[r2SCAN meta-GGA] MgCdO2 (space group R-3m): volume = 11.2 Å³ per atom
[PET-MAD-S 1.6+D3(BJ) (machine-learned potential)] Cd1 Cl3 Fr1 (space group Pm3̄m, #221), +0.75% shear strain between [110] and [001]: energy relative to the unstrained cell = 0.100 meV/atom, shear stress = 0.135 GPa
[DFT (PBEsol)] Fe1 Mn2 Ru1 (space group Pmm2, #25), at 4 GPa: density of states within about 0.2 eV of the Fermi level = 1.108 states/eV per atom, mean Fermi velocity = 3.352 10⁵ m/s
[HSE06 hybrid DFT] Al1 B2 Ga2 N5 (space group Cm, #8): calculated smallest direct gap = 3.808 eV
[DFT (PBEsol)] Br5 Cl1 Fr2 Mn2 (space group Amm2, #38) (remark: not the ground state): bulk modulus = 15 GPa
[DFT (PBEsol)] Ba1 F6 Re1 (space group R3̄, #148): shear modulus (Hill average) = 7.18 GPa, Young's modulus (Hill average) = 14.96 GPa, elastic constant C11 = 15.01 GPa, elastic constant C12 = -5.17 GPa, elastic constant C13 = 4.63 GPa, elastic constant C33 = 15.76 GPa
[r2SCAN meta-GGA] Ag1 Na1 Rb2 Se4 Ti1 (space group C222, #21), at 4 GPa: lowest optical phonon at the zone centre (negative if imaginary) = 18.48 cm⁻¹, mean electronic relative permittivity = 4.773, long-wavelength refractive index (mean over directions) = 2.185
[DFT (PBEsol)] Ir1 Pt5 (space group C2/m, #12): volume = 14.9 Å³ per atom
[HSE06 hybrid DFT] Ag1 Li3 Pd4 Zr4 (space group Imm2, #44): volume = 17.3 Å³ per atom
[DFT (PBEsol)] Ge1 Se3 Sn2 (space group P3m1, #156), -0.8% biaxial strain in the (11-20) plane: energy relative to the unstrained cell = 0.967 meV/atom, mean in-plane stress, positive in tension = -0.846 GPa
[DFT (PBEsol)] Ir1 Rh1 Ta1 Zn1 (space group I4̄m2, #119), +1.5% uniaxial strain along [001]: volume = 14.5 Å³ per atom
[PET-OMAD-S (machine-learned potential)] AuAg2 (space group Immm) (remark: without LO-TO splitting): highest zone-center phonon frequency = 147 cm⁻¹
[r2SCAN meta-GGA] SrAuSi (space group P-6m2): resistivity from phonons at 300 K (in the basal plane) = 16.16 μΩ cm, resistivity from phonons at 300 K (along c) = 94.94 μΩ cm, electron-phonon coupling constant λ = 0.471, electrons' mean free path at 300 K = 6.790 nm
[optB88-vdW] Br1 N1 Ti1 (space group R3̄m, #166), -3% uniaxial strain along [11-20]: calculated smallest direct gap = 1.132 eV
[rVV10] MgSn3O4 (space group Pmm2): calculated band gap = 0.72 eV
[r2SCAN+SOC] Al1 As4 Au1 Ga2 (space group I4̄2m, #121): density of states within about 0.2 eV of the Fermi level = 0.438 states/eV per atom